Computed values

[r²SCAN] orthorhombic AuPd4Ni (Pmmm, #47): average volume per atom = 14.8 A^3/atom
[r²SCAN] tetragonal ZnNdSbO (P4/nmm, #129): VB1–VB2 splitting = 0.00 eV
[HSE] LiCrCl4 (Imma): calculated VBM–CBM gap = 3.10 eV
[r²SCAN] TaAgAu2 (P4/mmm): reflectivity at 450 nm = 48 %, reflectivity at 550 nm = 61 %, reflectivity at 633 nm = 66 %, reflectivity at 650 nm = 67 %